First-principles data

At the harmonic transition-state theory on r2SCAN+rVV10//rev-vdW-DF2 level, HCHO* dissociation to HCO* and H* on the Ru(0001) surface at a Cp precoverage of 1.9 nm⁻² (supercell area of 1.59 nm²) (remark: the same calculation in rev-vdW-DF2 missed its lab check on clean surfaces' barriers; any barrier to entering the layer is left out; may be too fast, as any rise to the separated fragments isn't counted; a reactant or product has no intact minimum) shows a log10(reaction probability per collision from the gas) at 300 °C, site blocking by the layer ignored of 0.0.